DFT results

rev-vdW-DF2 run on SiCP2 [Pmn21] finished: formation energy = 0.37 eV/atom
r2SCAN run on rhombohedral ZnSnO3 [#167] finished: formation energy = -1.76 eV/atom
HSE06+D3(BJ) run on monoclinic CH3I [#14] (remark: doubtful: it includes the strain energy of another functional's geometry) finished: formation energy = -0.21 eV/atom
LDA run on trigonal Sn2TeSe6 [#162] (remark: doubtful: it includes the strain energy of another functional's geometry) finished: formation energy = -0.22 eV/atom
GAM run on monoclinic Cu3Al2GaSe6 [#5] (remark: doubtful: it includes the strain energy of another functional's geometry) finished: formation energy = -0.17 eV/atom
PET-MAD-S 1.6 (machine-learned potential) run on hexagonal LaCu3Al2 [#191] finished: formation energy = -0.33 eV/atom
r2SCAN+D3(BJ) run on orthorhombic PtBr2I2 [#65] finished: formation energy = -0.52 eV/atom
HSE06 run on monoclinic Al5Ga3N6Sb2 [#8] (remark: doubtful: it includes the strain energy of another functional's geometry) finished: formation energy = -0.41 eV/atom
SCAN+rVV10 run on triclinic C10H10Au2Cl2N2O2 [#2] (remark: doubtful: it includes the strain energy of another functional's geometry) finished: formation energy = -0.20 eV/atom
SCAN run on tetragonal Be2GeSiAs4 [#82] (remark: doubtful: it includes the strain energy of another functional's geometry) finished: formation energy = -0.26 eV/atom
BEEF-vdW run on orthorhombic NiPtCuAl3 [#25] finished: formation energy = -0.24 eV/atom
r2SCAN+D3(BJ) run on ZrSn2S6 [R-3] finished: formation energy = -0.95 eV/atom
MACE-MPA-0 (machine-learned potential) run on orthorhombic Sr2CdSb2 [#36] finished: formation energy = -0.83 eV/atom
r2SCAN run on trigonal CaLaNi2Pb2 [#164] finished: formation energy = -0.37 eV/atom
PET-OMAD-S (machine-learned potential) run on HfNbCSn [P-3m1] finished: formation energy = -0.69 eV/atom
LDA run on rhombohedral Sn7Ge2Si5 [#160] (remark: doubtful: it includes the strain energy of another functional's geometry) finished: formation energy = 0.12 eV/atom
PET-OMAD-S (machine-learned potential) run on tetragonal CaAg2SnS4 [#121] finished: formation energy = -0.69 eV/atom
LDA run on NiMn2TiO6 [R3] (remark: doubtful: it includes the strain energy of another functional's geometry) finished: formation energy = -2.28 eV/atom
LDA run on rhombohedral Zr2TiS3Se3 [#146] (remark: doubtful: it includes the strain energy of another functional's geometry) finished: formation energy = -1.41 eV/atom
r2SCAN run on monoclinic Pb4Zn2Se3Te3 [#12] finished: formation energy = -0.47 eV/atom
vdW-DF-cx run on monoclinic Ta2Ni2Zn3 [#12] (remark: doubtful: it includes the strain energy of another functional's geometry) finished: formation energy = -0.15 eV/atom
SevenNet-l3i5 (machine-learned potential) run on orthorhombic RuIr3O8 [#71] finished: formation energy = -0.85 eV/atom
r2SCAN+rVV10 run on rhombohedral PtPd2Te3Se3 [#146] finished: formation energy = -0.37 eV/atom
r2SCAN+D3(BJ) run on triclinic SnSi3As4S4 [#1] (remark: doubtful: it includes the strain energy of another functional's geometry) finished: formation energy = -0.34 eV/atom
HSE06 run on rhombohedral MoNbV2C3 [#160] finished: formation energy = -0.44 eV/atom
OFR2 run on monoclinic VSnPtS6 [#8] (remark: doubtful: it includes the strain energy of another functional's geometry) finished: formation energy = -0.61 eV/atom
WC run on orthorhombic Ti2TaIr [#40] (remark: doubtful: it includes the strain energy of another functional's geometry) finished: formation energy = -0.57 eV/atom
revTPSS run on AgInS2O8 [C2/m] (remark: doubtful: it includes the strain energy of another functional's geometry) finished: formation energy = -1.20 eV/atom
vdW-DF-C09 run on FeCo8 [I4/mmm] (remark: doubtful: it includes the strain energy of another functional's geometry) finished: formation energy = 0.03 eV/atom
HSE06 run on orthorhombic Au2Cu3NiSn2 [#38] finished: formation energy = -0.05 eV/atom
LDA run on orthorhombic Ti5Fe [#65] (remark: doubtful: it includes the strain energy of another functional's geometry) finished: formation energy = -0.13 eV/atom
vdW-DF2 run on monoclinic AlCu5 [#10] finished: formation energy = -0.08 eV/atom